{"formula": "trigonal ZrSn3Se8", "sg": "P-3m1", "case": "[11-20]–[0001] shear strain: +2.25%", "xc": "HSE06+D3", "mean distance to the nearest neighbour [Å]": 2.696, "shortest distance from Sn to its first shell of neighbours [Å]": 2.683, "longest distance from Sn to its first shell of neighbours [Å]": 2.714}